crystal, symmetry, case, observed, functional, remark, magnetic moment [μB per atom]
Ti₄N, #221, in the Zr₄N lattice, -, MVS, -, 0.24
Heusler ScCo₂Sn, -, (001) in-plane biaxial strain of +1.5%, unstrained ScCo2Sn (Fm-3m): saturation moment per atom 0.255 μB (at 4.2 or 5 K), GGA-PBEsol, -, 0.26
NiCN2, P-6m2, at 4 GPa, -, GGA-PBEsol, -, 0.00
FeBe₃, #123, "+1.6% strain along the [110] axis, no transverse cell relaxation", -, WC, not the ground state, 0.00
FeTaO₄, #119, "biaxially strained by -3.6% in the (001) plane, cell otherwise fixed", -, r²SCAN, -, 0.00
Mn3ZnS2Te2, Pm, -, -, HSE, -, 0.00
Mn₄Zn₃GaSi₄, #38, -, -, r²SCAN, -, 0.73
TiSTe, #187, P = 1.5 GPa, -, r²SCAN, -, 0.02
Co₇Ag, #225, in the Co₇Cu lattice, -, LDA, -, 1.31
Fe₃Al₂Pb, #187, -, -, GGA-PBEsol, -, 0.89
Ru₆ZnGaSn₄, #191, -, -, GGA-PBEsol, -, 0.20
MoAu₅, #65, -, -, AM05, not the ground state, 0.34